DFT results

| Formula | Space group | Case | Theory | Remark | Substitution energy [eV] |
|---|---|---|---|---|---|
| Ti₆ZnBi | Pm3̄, No. 200 | Mg_{Bi} center, 1 in 4 | DFT-PBEsol | - | 1.46 |
| CsRbZn2P2 | P-3m1 | Ba substituting for Cs, 1 in 4 | DFT-r2SCAN | - | -0.15 |
| 6R-TaSe2 | R3m | Pb substituting for Ta (site 2 of 2), 1 in 8 | rVV10 | - | 3.33 |
| MoNiAs | P6̄2m, No. 189 | Pb_{As} center (3-fold site), 1 in 9 | DFT-HSE06 | - | 2.99 |
| Hf4RhZn | P4/mmm | Nb substituting for Hf (13-fold site), 1 in 16 | OFR2 | doubtful: it includes the strain energy of another functional's geometry | 0.58 |
| CaMgSc4O8 | R3m | Zr substituting for Sc (4-fold site), 1 in 16 | SevenNet-0 (machine-learned potential) | - | 0.67 |
| A15 Ta₃Sn | - | Ca_{Sn} center, 1 in 8 | BLYP | doubtful: it includes the strain energy of another functional's geometry | 2.18 |
| Hf₆N₂O | P3̄1m, No. 162 | Se_{N} center, 1 in 6 | DFT-HSE06 | - | 2.83 |